{"formula": "Mo4S3Se4Te", "sg": "Pm, monoclinic", "xc": "r2SCAN+D3(BJ)", "lattice constant a [Å]": 5.669, "lattice constant b [Å]": 3.279, "lattice constant c [Å]": 12.93}
{"formula": "H2ZnO2", "sg": "P-3m1", "case": "sheet, 1 layer", "xc": "HSE06@PBE", "calculated band gap [eV]": 4.2}